Computed values

trigonal CN2Nd2O2 (#164) | HSE06 (remark: 4f levels left out) | theoretical VBM–CBM gap 4.98 eV
monoclinic CdHg3S2Te2 (#5) | HSE06 | theoretical VBM–CBM gap 0.45 eV
Ba3Sn(PF6)8 (Cm) | HSE06+D3 | theoretical VBM–CBM gap 7.21 eV
cubic Ba4Ir6O19 (#197) | HSE06 | theoretical VBM–CBM gap 0.70 eV
NiTi2O6 (P42/mnm) | HSE06 | theoretical VBM–CBM gap 1.03 eV
SrLaSnSbO7 (Imma) | HSE06 | theoretical VBM–CBM gap 2.92 eV
hexagonal AgBaP (#194) | HSE06 | theoretical VBM–CBM gap 0.74 eV
rhombohedral C6Nb7Zn2 (#166) | PBEsol | theoretical VBM–CBM gap 0.00 eV